First-principles data

Calculations on the initial uptake of TiI4 with no inhibitor on clean TiN(100) vs. a-SiO2 with 4.1 OH/nm² (precursor pressure of 10 Pa) with transition-state theory on optB88-vdW//r2SCAN+rVV10 (no better than guessing on published processes) (remark: r2SCAN+rVV10 missed its lab check on sticking probabilities; first steps on ideal surfaces, not a film's selectivity; one patch of a glass that a learned potential made; the slab has a lower form; this approach missed its lab check on selectivity; uptake on SiO2 may be too low; uptake on TiN(100) may be too high) yield a log10 of the uptake rate on TiN(100) over that on SiO2 (250 °C) of 1.1, a log10 of the uptake rate on TiN(100) over that on SiO2 (400 °C) of 2.1 and a log10 of the uptake rate on TiN(100) over that on SiO2 (550 °C) of 2.7.
Calculations on the self-trapped-hole peroxide state (q = +2) in low-density amorphous InGaZnO4 (ρ = 5.24 g/cm³) (on atoms within a few angstroms of one oxygen site at the valence band top, originally bonded to gallium at 1.88 Å, zinc at 1.90 Å and indium at 2.06 Å) with r²SCAN (remark: a learned potential made the glass; not checked against measurements, and a related check on crystals missed; one site in one model; the holes would rather be in the valence band) yield a transition level below conduction band (+2/0) of 1.44 eV and a transition level above valence band (+2/0) of -0.19 eV.
With rev-vdW-DF2, we obtain for the band of the bend of NH bonded to two Si (one mode per cell) at the reacting site before the step N-MoF5* + N2H4 → N-MoF4(NHNH2)* + HF (earlier: MoF6 binds at N-H and loses F as HF; one surface proton had also moved) on β-Si3N4(0001) with 6.0 NH2 and 6.0 NH per nm² (1.5 nm² cell) (remark: not checked against measurements) an infrared intensity (per cell, field normal to the surface) of 5.2 km/mol.
With ωB97M-V//ωB97X-D3(BJ), we obtain for gaseous PO2F (name: fluorodioxophosphorus) (remark: not checked against measurements) a vertical ionization energy of 13.12 eV, an adiabatic ionization energy of 12.72 eV, a vertical electron affinity of 0.59 eV, an adiabatic electron affinity of 1.91 eV and an anion vertical detachment energy of 3.21 eV.